DFT results

Si(100)-2×1 passivated with one OH/H pair per dimer, OH aligned along one side of the row, after OH-to-F exchange at 3.4 nm⁻², recoil ejection of F from the surface, 6.816 eV primary knock-on atom F in the topmost position, 1 F–Si bond to the slab, directed along the normal toward vacuum, 1.18 nm² cell, 0 K, one simulation by r2SCAN molecular dynamics -> restoring force on F at 6.76 fs 3.90 eV/Å, restoring force on F at 14.86 fs 3.04 eV/Å, restoring force on F at 23.86 fs 2.24 eV/Å, restoring force on F at 35.86 fs 1.18 eV/Å, restoring force on F at 50.86 fs 0.57 eV/Å, restoring force on F at 67.36 fs 0.28 eV/Å